Computed values

formula; space group; system; functional; remark; substitutional energy [eV]
La4PdZn; P4/mcc; Au_Pd defect, 1/4 substitution; GGA-PBEsol; -; 0.1
Zr4N3; P-1; C substituting for N (site 1 of 2), 1 in 12; SevenNet-l3i5 (machine-learned potential); -; 1.7
Y2Pt3Pd3; Pmmm; Zn_Pt defect (site 3 of 3), 1/12 substitution; GGA-PBEsol; -; 0.0
wurtzite-stannite CZGeS; -; Ca_Cu defect, 1/8 substitution; r²SCAN; -; -1.6
rock-salt magnesium selenide; Fm-3m; Sn_Mg defect, 1/27 substitution; MACE-MPA-0 (machine-learned potential); -; 2.2
ZrTi4Pt3Si8; Pm; Pd_Pt defect (site 2 of 3), 1/6 substitution; GGA-PBEsol; -; 0.1
CaGe2O5; Pbam; Sn substituting for Ca, 1 in 4; GGA-PBEsol; -; 5.3
In3Ga5As7Sb; P1; Pb substituting for Ga (site 2 of 5), 1 in 10; MS0; doubtful: it includes the strain energy of another functional's geometry; 1.3
ZrOsAs; P31m; P_As defect (next to 6 Os and 3 Zr), 1/9 substitution; LDA; doubtful: it includes the strain energy of another functional's geometry; -1.1
InAl2P3; R3; Pb substituting for Al (site 1 of 2), 1 in 16; GGA-PBEsol; doubtful; 2.6
Sc2H2ClBr3; P3m1; S_Br defect (site 3 of 3), 1/12 substitution; r2SCAN+D3(BJ); -; 2.3
FeNiGa2; P4/mmm; Al_Ga defect, 1/16 substitution; HSE06; doubtful: it includes the strain energy of another functional's geometry; -0.7
Pt3Ge2; Cmcm; Zr_Pt defect (10-fold site), 1/18 substitution; GGA-PBEsol; -; -0.7
Ti6Co5Cu; Immm; Ga substituting for Co (site 2 of 3), 1 in 10; MACE-MPA-0 (machine-learned potential); -; 0.3
Ca6In2O; Fm-3m; S_O defect, 1/4 substitution; r²SCAN; -; 2.5
disodium peroxide; P6_3/mmc; N_O defect, 1/16 substitution; SevenNet-l3i5 (machine-learned potential); -; 2.3
2H-niobium(IV) selenide; P6_3/mmc; Cl_Se defect, 1/16 substitution; r2SCAN+D3(BJ); -; -1.2
Mg3Ir2CuIn3; P-62m; Cd substituting for Mg, 1 in 9; r2SCAN+SOC; -; 0.7
CaYNi2As2; P6_3/mmc; Zn_Ni defect, 1/12 substitution; MACE-MPA-0 (machine-learned potential); -; 0.4
Sr3ZnPtO6; R-3c; Mg_Zn defect, 1/4 substitution; HSE06; -; -2.6
Nb2AlC MAX phase; -; Pt_Nb defect, 1/16 substitution; TM; doubtful: it includes the strain energy of another functional's geometry; 2.3
Mg4Pt5Al; P4/mmm; Ga substituting for Al, 1 in 4; r²SCAN; -; 1.0
CsMg2Zn2As3; P-4m2; K_Cs defect, 1/4 substitution; r2SCAN+D4; -; 0.3
ZrNi5Si; P4/mmm; Pt substituting for Ni (12-fold site), 1 in 20; MACE-MPA-0 (machine-learned potential); -; -0.9